Calculated properties

coherent interface of Ir(111) with Ru(0001), matched at 1:1 surface cells, rotated by 0°, Ru strained by 0.5% and 0.5% | DFT-r2SCAN (remark: not checked against measurements; an idealized interface) | W_sep for cleavage within the Ir, interfacial Ir layer left on the interface: 4.76 J m⁻²
the coincidence interface of Ir(111) with TiN(001), matched at 16:11 surface cells, rotated by 4.3°, TiN strained by 3.6% and 0.3% | DFT-PBEsol (remark: not checked against measurements; an idealized interface; the partner is strained, as a thick film wouldn't be; a lower structure may exist) | W_sep for cleavage within the Ir, interfacial Ir layer left on the interface: 4.49 J m⁻²
the coincidence interface of Ir(111) with Si-terminated 3C-SiC(111), matched at 4:3 surface cells, rotated by 30°, SiC strained by 1.9% and 1.9% | DFT-PBEsol (remark: not checked against measurements; an idealized interface; its electronic or magnetic state is unsure) | W_sep for cleavage within the Ir, interfacial Ir layer left on the interface: 4.83 J m⁻²
coincidence interface of Ir(111) with Ti(0001), matched at 16:13 surface cells, rotated by 13.9°, Ti strained by 2.7% and 2.7% | RPBE (remark: not checked against measurements; an idealized interface; the interface's composition is only metastable) | W_sep for cleavage within the Ir, interfacial Ir layer left on the interface: 2.74 J m⁻²